Calculations on V2CSn MAX phase (P6_3/mmc) with HSE06 hybrid DFT (remark: doubtful: it includes the strain energy of another functional's geometry) yield a ΔHf of -0.4 eV atom⁻¹.

Calculations on Ba1 Cu2 Pb1 Te4 (Imma) with MACE-MPA-0 (machine-learned potential) yield a ΔHf of -0.6 eV atom⁻¹.

Calculations on Sr2Bi2Cu2S4TeSe (Amm2) with r2SCAN-L (remark: doubtful: it includes the strain energy of another functional's geometry) yield a ΔHf of -0.9 eV atom⁻¹.

Calculations on Ir1 Mg1 P1 (Pnma) with HSE06 hybrid DFT (remark: doubtful: it includes the strain energy of another functional's geometry) yield a ΔHf of -0.7 eV atom⁻¹.